Calculations on a free-standing (-111) film of 6 cation layers cut from monoclinic (P21/c) HfO2 (bare, doped with 2 La for Hf and 1 O vacancy per 44 Å² cell, dopants in the middle layers) with r2SCAN on r2SCAN+rVV10 geometries (remark: not checked against measurements) yield a ΔE_sol(La) (hex. La₂O₃ in, monoclinic HfO₂ out) of 1.123 eV per La and an absolute value of the change in the vacuum potential jump on dopant incorporation of 0.36 eV.
With one-shot HSE06 on r2SCAN+rVV10 orbitals and geometries, we obtain for a free-standing Hf₀.₅Zr₀.₅O₂ slab (parent phase: tetragonal P42/nmc, orientation: (101), cation layers: 6) (indexed on a 3.6 × 3.6 × 5.2 Å cell, Hf and Zr in alternate planes, bare, doped with 1 La for Hf and 1 interstitial H per 45 Å² cell, dopants in the outermost cation layer) (remark: not checked against measurements) a dopant solution energy (H₂O and hexagonal La₂O₃ consumed, monoclinic HfO₂ formed) of -2.402 eV per La.